Calculated properties

| Formula | Case | Functional | Remark | Result |
|---|---|---|---|---|
| two-atom system of uncharged Xe and Pb in free space | lowest-energy state found, zero impact parameter, as a function of c.m. collision energy | scalar-relativistic PBE0 | not checked against measurements; lacks spin-orbit coupling, which matters here | distance of closest approach (at 1 eV) 2.596 Å; distance of closest approach (at 3 eV) 2.332 Å; distance of closest approach (at 10 eV) 2.000 Å; distance of closest approach (at 30 eV) 1.679 Å; distance of closest approach (at 100 eV) 1.338 Å |
| two-atom system of uncharged Kr and Re in free space | lowest-energy state found, zero impact parameter, as a function of c.m. collision energy | scalar-relativistic CCSD(T) | not checked against measurements | distance of closest approach (at 300 eV) 0.937 Å; distance of closest approach (at 1000 eV) 0.689 Å |
| two-atom system of uncharged Cl and Rh in free space | lowest-energy state found, zero impact parameter, as a function of c.m. collision energy | scalar-relativistic r²SCAN | not checked against measurements | distance of closest approach (at 1000 eV) 0.557 Å; distance of closest approach (at 3000 eV) 0.3813 Å |
| two-atom system of uncharged Sb and Au in free space | lowest-energy state found, zero impact parameter, as a function of c.m. collision energy | scalar-relativistic LDA | not checked against measurements | distance of closest approach (at 1 eV) 1.930 Å; distance of closest approach (at 3 eV) 1.863 Å; distance of closest approach (at 10 eV) 1.716 Å; distance of closest approach (at 30 eV) 1.521 Å; distance of closest approach (at 100 eV) 1.267 Å; distance of closest approach (at 300 eV) 1.019 Å |
| an isolated pair of neutral Pd and Bi atoms | lowest electronic state found, head-on collision, by centre-of-mass energy | scalar-relativistic CCSD(T) | not checked against measurements | distance of closest approach (at 300 eV) 1.020 Å |
| two-atom system of uncharged O and Tl in free space | lowest-energy state found, zero impact parameter, as a function of c.m. collision energy | scalar-relativistic CCSD(T) | not checked against measurements; lacks spin-orbit coupling, which matters here | distance of closest approach (at 1 eV) 1.548 Å; distance of closest approach (at 3 eV) 1.486 Å; distance of closest approach (at 10 eV) 1.355 Å; distance of closest approach (at 30 eV) 1.178 Å; distance of closest approach (at 100 eV) 0.939 Å; distance of closest approach (at 300 eV) 0.717 Å |
| an isolated pair of neutral O and Ag atoms | lowest electronic state found, head-on collision, by centre-of-mass energy | scalar-relativistic ωB97M-V | not checked against measurements | distance of closest approach (at 1 eV) 1.542 Å; distance of closest approach (at 3 eV) 1.458 Å; distance of closest approach (at 10 eV) 1.296 Å; distance of closest approach (at 30 eV) 1.102 Å; distance of closest approach (at 100 eV) 0.862 Å; distance of closest approach (at 300 eV) 0.655 Å |
| two-atom system of uncharged Ca and Br in free space | lowest-energy state found, zero impact parameter, as a function of c.m. collision energy | scalar-relativistic r²SCAN | not checked against measurements | distance of closest approach (at 1000 eV) 0.540 Å; distance of closest approach (at 3000 eV) 0.3712 Å |
| two-atom system of uncharged N and Ta in free space | lowest-energy state found, zero impact parameter, as a function of c.m. collision energy | scalar-relativistic CCSD(T) | not checked against measurements; less sure, as one determinant describes the pair poorly | distance of closest approach (at 300 eV) 0.657 Å |
| two-atom system of uncharged Br and Te in free space | lowest-energy state found, zero impact parameter, as a function of c.m. collision energy | scalar-relativistic Hartree-Fock | not checked against measurements | distance of closest approach (at 1000 eV) 0.683 Å; distance of closest approach (at 3000 eV) 0.4791 Å |
| two-atom system of uncharged Ca and Cs in free space | lowest-energy state found, zero impact parameter, as a function of c.m. collision energy | scalar-relativistic CCSD(T) | not checked against measurements; less sure, as one determinant describes the pair poorly | distance of closest approach (at 10 eV) 1.963 Å |
| two-atom system of uncharged Ar and Cd in free space | lowest-energy state found, zero impact parameter, as a function of c.m. collision energy | scalar-relativistic CCSD(T) | not checked against measurements | distance of closest approach (at 1000 eV) 0.584 Å; distance of closest approach (at 3000 eV) 0.3951 Å |
| two-atom system of uncharged Fe and Re in free space | lowest-energy state found, zero impact parameter, as a function of c.m. collision energy | scalar-relativistic ωB97M-V | not checked against measurements | distance of closest approach (at 300 eV) 0.846 Å; distance of closest approach (at 1000 eV) 0.641 Å; distance of closest approach (at 3000 eV) 0.4649 Å |
| two-atom system of uncharged F and S in free space | lowest-energy state found, zero impact parameter, as a function of c.m. collision energy | scalar-relativistic PBE0 | not checked against measurements | distance of closest approach (at 1 eV) 1.226 Å; distance of closest approach (at 3 eV) 1.179 Å; distance of closest approach (at 10 eV) 1.076 Å; distance of closest approach (at 30 eV) 0.933 Å; distance of closest approach (at 100 eV) 0.746 Å; distance of closest approach (at 300 eV) 0.554 Å |
| an isolated pair of neutral Mg and La atoms | lowest electronic state found, head-on collision, by centre-of-mass energy | scalar-relativistic MP2 | not checked against measurements; less sure, as one determinant describes the pair poorly | distance of closest approach (at 1 eV) 2.497 Å |
| two-atom system of uncharged Ge and Pb in free space | lowest-energy state found, zero impact parameter, as a function of c.m. collision energy | scalar-relativistic ωB97M-V | not checked against measurements; lacks spin-orbit coupling, which matters here | distance of closest approach (at 1 eV) 1.976 Å; distance of closest approach (at 3 eV) 1.864 Å; distance of closest approach (at 10 eV) 1.662 Å; distance of closest approach (at 30 eV) 1.433 Å; distance of closest approach (at 100 eV) 1.167 Å |
| two-atom system of uncharged Ne and Xe in free space | lowest-energy state found, zero impact parameter, as a function of c.m. collision energy | scalar-relativistic MP2 | the same calculation in r2SCAN missed its lab check on noble gases' repulsion below 80 eV | distance of closest approach (at 1 eV) 2.351 Å; distance of closest approach (at 3 eV) 2.033 Å; distance of closest approach (at 10 eV) 1.653 Å; distance of closest approach (at 30 eV) 1.297 Å; distance of closest approach (at 100 eV) 0.991 Å; distance of closest approach (at 300 eV) 0.754 Å |
| two-atom system of uncharged V and Cu in free space | lowest-energy state found, zero impact parameter, as a function of c.m. collision energy | scalar-relativistic LDA | not checked against measurements | distance of closest approach (at 1 eV) 1.638 Å; distance of closest approach (at 3 eV) 1.540 Å; distance of closest approach (at 10 eV) 1.363 Å; distance of closest approach (at 30 eV) 1.164 Å; distance of closest approach (at 100 eV) 0.929 Å; distance of closest approach (at 300 eV) 0.713 Å |
| an isolated pair of neutral S and Zr atoms | lowest electronic state found, head-on collision, by centre-of-mass energy | scalar-relativistic Hartree-Fock | not checked against measurements | distance of closest approach (at 1 eV) 1.768 Å; distance of closest approach (at 3 eV) 1.699 Å; distance of closest approach (at 10 eV) 1.548 Å; distance of closest approach (at 30 eV) 1.329 Å; distance of closest approach (at 100 eV) 1.044 Å; distance of closest approach (at 300 eV) 0.787 Å |
| two-atom system of uncharged Na and Ni in free space | lowest-energy state found, zero impact parameter, as a function of c.m. collision energy | scalar-relativistic PBE0 | not checked against measurements | distance of closest approach (at 1 eV) 1.755 Å; distance of closest approach (at 3 eV) 1.580 Å; distance of closest approach (at 10 eV) 1.319 Å; distance of closest approach (at 30 eV) 1.090 Å; distance of closest approach (at 100 eV) 0.850 Å; distance of closest approach (at 300 eV) 0.624 Å |
| two-atom system of uncharged Se and Xe in free space | lowest-energy state found, zero impact parameter, as a function of c.m. collision energy | scalar-relativistic CCSD(T) | not checked against measurements | distance of closest approach (at 1 eV) 2.414 Å; distance of closest approach (at 3 eV) 2.086 Å; distance of closest approach (at 10 eV) 1.799 Å; distance of closest approach (at 30 eV) 1.527 Å; distance of closest approach (at 100 eV) 1.211 Å; distance of closest approach (at 300 eV) 0.933 Å |
| two-atom system of uncharged He and Cr in free space | lowest-energy state found, zero impact parameter, as a function of c.m. collision energy | scalar-relativistic MP2 | not checked against measurements | distance of closest approach (at 1000 eV) 0.2157 Å; distance of closest approach (at 3000 eV) 0.1132 Å |
| an isolated pair of neutral H and Fe atoms | lowest electronic state found, head-on collision, by centre-of-mass energy | scalar-relativistic PBE0 | not checked against measurements | distance of closest approach (at 1000 eV) 0.1525 Å; distance of closest approach (at 3000 eV) 0.0750 Å |
| an isolated pair of neutral K and Os atoms | lowest electronic state found, head-on collision, by centre-of-mass energy | scalar-relativistic r²SCAN | not checked against measurements | distance of closest approach (at 300 eV) 0.843 Å; distance of closest approach (at 1000 eV) 0.613 Å; distance of closest approach (at 3000 eV) 0.4339 Å |
| two-atom system of uncharged N and Ge in free space | lowest-energy state found, zero impact parameter, as a function of c.m. collision energy | scalar-relativistic ωB97M-V | not checked against measurements | distance of closest approach (at 1000 eV) 0.3838 Å; distance of closest approach (at 3000 eV) 0.2392 Å |
| two-atom system of uncharged Mn and La in free space | lowest-energy state found, zero impact parameter, as a function of c.m. collision energy | scalar-relativistic LDA | not checked against measurements | distance of closest approach (at 1 eV) 1.602 Å; distance of closest approach (at 3 eV) 1.548 Å; distance of closest approach (at 10 eV) 1.434 Å; distance of closest approach (at 30 eV) 1.270 Å; distance of closest approach (at 100 eV) 1.051 Å; distance of closest approach (at 300 eV) 0.845 Å |
| two-atom system of uncharged Ni and Hg in free space | lowest-energy state found, zero impact parameter, as a function of c.m. collision energy | scalar-relativistic MP2 | not checked against measurements; far from CCSD(T), as second order isn't enough | distance of closest approach (at 1 eV) 2.019 Å |
| an isolated pair of neutral Ge and I atoms | lowest electronic state found, head-on collision, by centre-of-mass energy | scalar-relativistic Hartree-Fock | not checked against measurements | distance of closest approach (at 1000 eV) 0.662 Å; distance of closest approach (at 3000 eV) 0.4682 Å |
| two-atom system of uncharged C and Zr in free space | lowest-energy state found, zero impact parameter, as a function of c.m. collision energy | scalar-relativistic Hartree-Fock | not checked against measurements | distance of closest approach (at 1000 eV) 0.3979 Å; distance of closest approach (at 3000 eV) 0.2519 Å |
| two-atom system of uncharged Cu and Br in free space | lowest-energy state found, zero impact parameter, as a function of c.m. collision energy | scalar-relativistic ωB97M-V | not checked against measurements | distance of closest approach (at 1000 eV) 0.581 Å; distance of closest approach (at 3000 eV) 0.4042 Å |
| two-atom system of uncharged Na and Pd in free space | lowest-energy state found, zero impact parameter, as a function of c.m. collision energy | scalar-relativistic MP2 | not checked against measurements; less sure, as one determinant describes the pair poorly | distance of closest approach (at 300 eV) 0.721 Å |
| an isolated pair of neutral Al and Au atoms | lowest electronic state found, head-on collision, by centre-of-mass energy | scalar-relativistic MP2 | not checked against measurements | distance of closest approach (at 1 eV) 1.729 Å; distance of closest approach (at 3 eV) 1.660 Å; distance of closest approach (at 10 eV) 1.507 Å; distance of closest approach (at 30 eV) 1.303 Å; distance of closest approach (at 100 eV) 1.048 Å; distance of closest approach (at 300 eV) 0.806 Å |